Task: estimate the an optimally tuned hybrid (PBE-based, with a spin-orbit correction) result for rhombohedral Li2ZrTeO6 (#146).
Answer: calculated excess of the least direct gap over the band gap, by the optimally tuned hybrid 0.35 eV

Task: estimate the r2SCAN result for tetragonal Cd4MnTe5 (#82).
Answer: volume 34.5 Å³ per atom

Q: What does r²SCAN+D4 give for tetragonal Ta2Se (#129)?
A: The energy of formation is -0.54 eV per atom.

Q: What does r2SCAN give for the (210) facet of monoclinic Ba2CuO2I (#11)?
A: The surface energy is 0.35 J/m².